DFT results

PBEsol run on InGa₅N₆ (indium gallium nitride) (Cm), uniaxially strained by +3% along [100], zero transverse strain finished: mean electron mass = 0.12 electron masses
revPBE+D3(BJ) run on anti-CdCl2-type dicesium oxide, biaxial ε∥ = -0.75%, (0001) plane finished: mean electron mass = 0.36 electron masses
LDA run on PbZnSe₂ (lead zinc selenide) (P-6m2) (remark: doubtful: the gap is so narrow that the bands may be inverted) finished: mean electron mass = 0.11 electron masses
GFN1-xTB (tight binding) run on 19H-SiC (P3m1), +1% biaxial strain in the (10-10) plane finished: mean electron mass = 0.62 electron masses [experiment: unstrained SiC (phase not stated): electron mass 0.6 m_e]
PBE+D3 run on ordered InSe₀.₅S₀.₅ (P-6m2) finished: mean electron mass = 0.09 electron masses
PBEsol run on SnGe2SiO8 (Immm), +4.5% uniaxial strain along [001], other dimensions held finished: mean electron mass = 0.23 electron masses
PBE run on SrCaZr₂O₆ (strontium calcium zirconium oxide) (P4/mmm) finished: mean electron mass = 0.52 electron masses
PBEsol run on Sr₃HfSn₂O₉ (strontium hafnium tin oxide) (P4/mmm) finished: mean electron mass = 0.27 electron masses
revPBE run on TaNbV₂O₁₀ (tantalum niobium vanadium oxide) (Pm), at 5 GPa (remark: doubtful) finished: mean electron mass = 1.75 electron masses
PBE run on BaSrIn₂O₅ (barium strontium indium oxide) (Cc), +0.5% strain applied along the [100] axis finished: mean electron mass = 0.27 electron masses
PBE run on Mg3CdZn4O8 (Pm) finished: mean electron mass = 0.22 electron masses
r2SCAN+D3(BJ) run on Ga₄In₄S₃Se₅ (P3m1) finished: mean electron mass = 0.16 electron masses
PBE+D3(BJ) run on TiSnS₄ (titanium tin sulfide) (P-3m1), +2.4% biaxial (0001) strain at constant perpendicular cell length finished: mean electron mass = 0.78 electron masses
BLYP run on tetragonal strontium zirconium trioxide, +0.8% strain applied along the [001] axis finished: mean electron mass = 0.71 electron masses
optB86b-vdW run on Mg₅Cd₂O₇ (magnesium cadmium oxide) (C2/m) finished: mean electron mass = 0.29 electron masses
PBE run on BaPbZr2O6 (P4/mmm) (remark: doubtful) finished: mean electron mass = 0.90 electron masses
r²SCAN run on Ta2NbVO10 (Pm), -1.6% biaxial strain in the (001) plane (remark: doubtful) finished: mean electron mass = 2.54 electron masses
PBE+D3(BJ) run on Br₃Cl₃Cs₂Pb₂ (P-4m2), at 4 GPa finished: mean electron mass = 0.28 electron masses
GLLB-SC run on Li₂TaNbO₆ (lithium tantalum niobium oxide) (R3), +2% biaxial (0001) strain at constant perpendicular cell length (remark: doubtful: differences from other cells or methods may come from unequal k-meshes, smearings or other settings) finished: mean electron mass = 1.55 electron masses
LDA run on Pb2SSe (Amm2) finished: mean electron mass = 0.14 electron masses
PBE run on Cd₆SeTe₅ (P31m), +2.4% biaxial (0001) strain at constant perpendicular cell length finished: mean electron mass = 0.04 electron masses
vdW-DF2 run on pyrochlore lutetium dititanate (Fd-3m) finished: mean electron mass = 1.08 electron masses
PBE run on Ga3ScO6 (R3) finished: mean electron mass = 0.31 electron masses
optB88-vdW run on IKO₆Pb₂ (Fm-3m) finished: mean electron mass = 0.40 electron masses
r2SCAN+D3(BJ)-ATM run on Sc₂TaNbO₈ (scandium tantalum niobium oxide) (I-4), -3% biaxial (001) strain at constant perpendicular cell length finished: mean electron mass = 2.99 electron masses
r²SCAN run on ordered Sn₂.₂₅Ge₀.₇₅O₄ (C222) (remark: doubtful) finished: mean electron mass = 0.53 electron masses
rev-vdW-DF2 run on orthorhombic silicon(IV) selenide (Ibam), biaxial ε∥ = +1.5%, (001) plane finished: mean electron mass = 0.62 electron masses
PBE run on Al₄AsP₂Sb (Cm), -1.5% strain applied along the [010] axis (remark: doubtful) finished: mean electron mass = 0.34 electron masses
vdW-DF run on Ba₂CaWO₆ (barium calcium tungsten oxide) (I4/m), biaxial ε∥ = -1.5%, (110) plane (remark: doubtful) finished: mean electron mass = 0.90 electron masses
r²SCAN run on LuYAl₂O₆ (lutetium yttrium aluminum oxide) (R32) finished: mean electron mass = 1.14 electron masses
PBE run on Pb₃Ti₂SnO₉ (lead titanium tin oxide) (Cm) (remark: doubtful) finished: mean electron mass = 0.90 electron masses
PBE run on cadmoselite (cadmium(II) selenide), +2.4% biaxial (0001) strain at constant perpendicular cell length finished: mean electron mass = 0.05 electron masses [experiment: unstrained CdSe (P63mc): electron mass 0.13 m_e (at Γ)]